Ti on In's site in InAl3P4 (P-43m) (an ordered alloy) was studied in DFT-r2SCAN, where its d<sub>min</sub>(Ti–P), q = +1 equals 2.41 Å, its Ti displacement from the ideal lattice site, charge state +1 equals 0.01 Å, its d<sub>min</sub>(Ti–P), q = 0 equals 2.45 Å, its Ti displacement from the ideal lattice site, charge state 0 equals 0.01 Å, its d<sub>min</sub>(Ti–P), q = -1 equals 2.48 Å and its Ti displacement from the ideal lattice site, charge state -1 equals 0.00 Å.
Ti on Al's site in Ga3AlP4 (P-43m) (an ordered alloy) was studied in DD-RSH-CAM, where its d<sub>min</sub>(Ti–P), q = 0 equals 2.44 Å, its Ti displacement from the ideal lattice site, charge state 0 equals 0.01 Å, its d<sub>min</sub>(Ti–P), q = -1 equals 2.47 Å and its Ti displacement from the ideal lattice site, charge state -1 equals 0.01 Å.